Calculated properties

With DFT (PBEsol), we obtain for Ca2PdPtAu2Al4 (Amm2) a formation energy of -0.77 eV per atom.
Calculations on Sn$_2$HgC$_3$N$_6$ (C2/m) with DFT (PBEsol) yield a mean electron effective mass of 0.55 electron masses.
With HSEsol, we obtain for BaSc$_2$S$_4$O$_{12}$ (P-1) a calculated smallest direct gap of 5.216 eV.
With DFT (LDA), we obtain for RhCu (I4$_1$/amd) a calculated band gap of 0.00 eV.
With hybrid DFT (HSE06), we obtain for Ag$_4$Sn (R-3m) a density of states within about 0.2 eV of the Fermi level of 0.204 states/eV per atom.
Calculations on MnFe$_3$Co (I4mm) with hybrid DFT (HSE06) yield a density of states within about 0.2 eV of the Fermi level of 0.485 states/eV per atom, a spin polarisation near the Fermi level of -56.00 % and a largest spin moment on one atom of 3.407 μB.
Calculations on Ti$_3$MoRu$_2$ (P4/mmm) with DFT (r2SCAN) yield a bulk modulus of 212 GPa.
Calculations on Hf$_2$IrRhMn$_2$Ga$_2$ (P-4m2) with TPSS (remark: doubtful: the run may have ended in a false, metastable or unconverged electronic or spin state) yield a net magnetic moment of 0.39 μB per atom.
Calculations on Lu$_3$O$_4$I (P4/mmm) with DFT (r2SCAN) yield a mean electron effective mass of 0.78 electron masses.
Calculations on CsZn4P2As (P4/mmm) with hybrid DFT (HSE06) (remark: doubtful: it includes the strain energy of another functional's geometry) yield a formation energy of -0.37 eV per atom.
Calculations on MgTaIr$_2$ (P4/mmm) with DFT (PBEsol) yield a volume of 15.5 Å³ per atom.
Calculations on Mg$_2$NiSe$_4$ (Imma) with BEEF-vdW yield a formation energy of -0.63 eV per atom.
With DFT (r2SCAN), we obtain for NaAu$_2$PO$_4$ (I-42m) a formation energy of -1.28 eV per atom.
Calculations on Ni$_4$SnSb (P4mm) (+4.5% shear deformation between [001] and [110]) with PBEsol+DMFT yield a largest lasting moment of a d shell in the paramagnet of 0.089 μB, a largest instantaneous moment of a d shell of 0.979 μB and a mass enhancement of the quasiparticles of 1.426.
With r²SCAN+D3(BJ), we obtain for PbP (R-3m) a density of states within about 0.2 eV of the Fermi level of 0.227 states/eV per atom and a mean Fermi velocity of 7.185 10⁵ m/s.
Calculations on Al$_6$BAs$_7$ (R3m) with DFT (PBEsol) yield a hole mass (harmonic mean over directions) of 0.177 m_e.